Calculated properties

Sc2O2Se (P63/mmc, no. 194), N on the O site by a hydrogen-like model (on r2SCAN+rVV10's band mass) (remark: a hydrogen-like estimate) => dopant acceptor level above the VBM 0.04 eV, trap depth of the deepest defect level, relative to the nearest band edge 0.04 eV
C8H (P-3m1), B on C's site by r2SCAN+rVV10, against HSE06's band edges => dopant acceptor level above the VBM 0.35 eV, trap depth of the deepest defect level, relative to the nearest band edge 0.35 eV